DFT results

According to vdW-DF3-opt1, the Ti3Ru2Pt(101) surface in #123 (11.7 Å thin film) has a mean density of states in a window of roughly ±0.2 eV centred on E_F of 0.839 states/eV per atom.